First-principles data

Q: What does r2SCAN+rVV10 give for SrCd<sub>2</sub>Sb<sub>2</sub> [#164]?
A: The elastic modulus c<sub>11</sub> is 86.0 GPa, the elastic modulus c<sub>12</sub> is 30.6 GPa, the elastic modulus c<sub>13</sub> is 25.1 GPa, the elastic modulus c<sub>33</sub> is 70.3 GPa, the elastic modulus c<sub>44</sub> is 15.0 GPa and the elastic modulus c<sub>14</sub> is 2.5 GPa.